DFT results

2H-VSe2 (No. 194); r2SCAN+rVV10; rigidity modulus: 25 GPa; elastic modulus: 62 GPa